Simulation summary

optPBE-vdW gives Ti2FeRh in Fm-3m a magnetization M of 0.16 μB/atom.

GGA-PBEsol gives VGeO2 in R-3m a magnetization M of 0.00 μB/atom.

TM gives Sc3TiNiPt in P4/mmm (superlattice period 1 + 1) (remark: doubtful) a magnetization M of 0.00 μB/atom.

GGA-PBEsol gives CrCoGe in P63/mmc a magnetization M of 0.72 μB/atom.

rev-vdW-DF2 gives Fe2CuCo2NiCdGa in Pmm2 (1 + 1 superlattice) a magnetization M of 1.00 μB/atom.

GGA-PBEsol gives MnCoFe2 in P4/mmm (superlattice period 4 + 4) a magnetization M of 1.88 μB/atom.

r2SCAN0 predicts that NdSeF in P4/nmm has a magnetization M of 1.00 μB/atom.

AM05 gives Mn4Fe2AlGa in Pmmm (1 + 1 superlattice) a magnetization M of 1.39 μB/atom.

PBEsol+SOC gives IrNi4 in I4/m a magnetization M of 0.24 μB/atom.

HISS gives MnWO4 (manganese(II) tungstate) in P2/c (remark: not the ground state) a magnetization M of 0.83 μB/atom.

r²SCAN gives MnCrB2 in P2/c (superlattice period 2 + 2) a magnetization M of 0.62 μB/atom.

GGA-PBEsol gives Mo3MnIn2C2 in P3m1 a magnetization M of 0.21 μB/atom.